Hf4InSnB2 (P-6m2) by DFT-r2SCAN → EFG Vzz (In) -28.2 ×10²¹ V/m², quadrupole asymmetry parameter for indium 0.00, In quadrupolar coupling constant CQ (absolute value) 527 MHz, In NQR frequency ν_NQR (highest line) 87.8 MHz, EFG Vzz (Sn) -32.9 ×10²¹ V/m², quadrupole asymmetry parameter for tin 0.00
BrCl5Pb3 (C2/m, no. 12) by r2SCAN+rVV10 → EFG Vzz (Br) -17.4 ×10²¹ V/m², quadrupole asymmetry parameter for bromine 0.56, Br quadrupolar coupling constant CQ (absolute value) 130 MHz, Br NQR frequency ν_NQR (highest line) 68.4 MHz
La5RuPt2 (C2/m) by DFT-r2SCAN → EFG Vzz (Ru) -4.06 ×10²¹ V/m², quadrupole asymmetry parameter for ruthenium 0.27, Ru quadrupolar coupling constant CQ (absolute value) 45.2 MHz, Ru NQR frequency ν_NQR (highest line) 13.4 MHz
Ti12In3Sb (Pmmm) by DFT-r2SCAN → EFG Vzz (Sb) 1.38 ×10²¹ V/m², quadrupole asymmetry parameter for antimony 0.35, Sb quadrupolar coupling constant CQ (absolute value) 18.1 MHz, Sb NQR frequency ν_NQR (highest line) 5.32 MHz